Compound & Space group & Case & Method & Remark & Result \\
\hline
ZnGeBr6 & R3 & sheet, 1 layer & PBEsol+D3 & - & cleavage energy 0.27 J/m² \\
InAlN2 & R3m, No. 160 & neutral Al_In defect, 28-atom supercell, referenced to the pure elements & DFT-PBE & - & formation energy -3.29 eV \\
Ag3In2Sn & P4/mmm, No. 123 & Hg_In defect, 1 of 8 replaced & PBEsol+D3(BJ) & - & density of states within about 0.4 eV of the Fermi level 0.334 states/eV per atom \\
BiSb & R3m & (11-20) surface, 11.0 Å film & hybrid DFT (HSE06) & doubtful: the step to a band edge, which was taken from another method's bands, may not hold here & calculated band gap 0.20 eV \\
Ga5Al3Se8 & P3m1, No. 156 & neutral v_Se defect (site 6 of 8), 48 atoms per supercell & PBE+D3(BJ) & - & calculated widest gap near the Fermi level 0.650 eV; calculated gap between filled and empty levels 0.650 eV \\
Na2S & Pnma & (001) surface, 8.3 Å film & RPBE & doubtful: it includes the strain energy of another functional's geometry & surface energy 0.32 J/m² \\
CaPd3O4 & Pm-3n, No. 223 & neutral v_Ca defect, 32-atom supercell, referenced to the pure elements & SevenNet-l3i5 (machine-learned potential) & - & formation energy 6.16 eV \\
(100)-oriented HgSO4 surface & Pmn21, No. 31 & 9.8 Å thick & DFT (LDA) & - & surface energy 0.48 J/m² \\
fcc Th & - & - & optB88-vdW & - & density of states within about 0.4 eV of the Fermi level 1.495 states/eV per atom \\
Ta3Ge4Si2 & C2 & (001) surface, 13.4 Å film & DFT (LDA) & doubtful: it includes the strain energy of another functional's geometry & surface energy 2.41 J/m² \\
Mn2V2O7 & C2/m & (010) surface, 12.8 Å film & DFT-PBE & - & work function 4.51 eV \\
MoGeSi & Pmn21, No. 31 & - & DFT (r2SCAN) & doubtful: it includes the strain energy of another functional's geometry & formation energy -0.28 eV per atom \\
BSb & - & neutral v_B defect in a sheet, 32 atoms per supercell & DFT-PBE & doubtful: the moment doesn't fit the electron count, so bands are partly filled on this k-mesh & net spin moment of the cell 1.489 μB; largest spin moment on one atom 0.242 μB \\
Ti3F6Br4Cl2 & C2/m, No. 12 & - & PW91 & doubtful: it includes the strain energy of another functional's geometry & formation energy -2.37 eV per atom \\
(010)-oriented V2SbTeS surface & P21/m, No. 11 & 11.6 Å thick & DFT-PBEsol & - & surface energy 1.08 J/m² \\
(110)-oriented Mg2CdZnO4 surface & P4mm, No. 99 & 6.6 Å thick & MACE-MPA-0 (machine-learned potential) & - & surface energy 0.59 J/m² \\
(11-20)-oriented Cs2O surface & R-3m, No. 166 & 4.3 Å thick & DFT-PBE & - & surface energy 0.08 J/m² \\
Ga2S2Te & I41md, No. 109 & Zn_Ga defect, 1 of 12 replaced & vdW-DF-C09 & doubtful: it includes the strain energy of another functional's geometry & substitution energy 1.06 eV \\
(11-20)-oriented GeSiCSn surface & P3m1, No. 156 & 5.6 Å thick & DFT-PBEsol & - & work function 4.97 eV \\
In2GaP2As & I-4m2, No. 119 & - & DFT (LDA) & - & volume 23.9 Å³ per atom \\
(001)-oriented B1 ScN surface & - & 6.8 Å thick & DFT (r2SCAN) & - & electron affinity 3.11 eV \\
(110)-oriented GeSiO4 surface & C2221, No. 20 & 15.0 Å thick & HSE06@PBE & - & ionization potential 9.68 eV \\
(110)-oriented NbN surface & I41md, No. 109 & 5.1 Å thick & DFT-PBEsol & - & mean distance to the nearest neighbour 2.111 Å; distance between the film's outermost nuclei 3.985 Å; shortest distance between two atoms 2.090 Å \\
MoSSe & P-6m2, No. 187 & In_Mo defect (next to 6 Se), 1 of 8 replaced & PBE+D3(BJ) & doubtful & net spin moment of the cell 0.479 μB; largest spin moment on one atom 0.097 μB \\